Calculated properties

Task: estimate the rev-vdW-DF2 result for the reaction MoH2Cp2* + H* → MoHCp2* + H2* on Si-terminated tetragonal MoSi2(112).
Answer: Mo-H separation at the saddle point for the dissociating bond 2.13 angstrom, TS distance of the nascent H–H bond 0.92 angstrom, ν$_{imag}$ of the transition state (magnitude, slab frozen) 78 1/cm, net Bader charge of the adsorbate at the transition state 0.13 e and ZPE correction to the forward barrier -0.07 eV

Task: estimate the rev-vdW-DF2 result for the Langmuir–Hinshelwood step MoH* + H* → Mo* + H$_2$* on Si-terminated Mo$_3$Si(110) (remark: the saddle is only one stage's, and another may be higher; DFT didn't follow the whole path).
Answer: Mo-H separation at the saddle point for the dissociating bond 1.76 angstrom, TS distance of the nascent H–H bond 1.44 angstrom, ν$_{imag}$ of the transition state (magnitude, slab frozen) 296 1/cm, net Bader charge of the adsorbate at the transition state -0.17 e and ZPE correction to the forward barrier -0.07 eV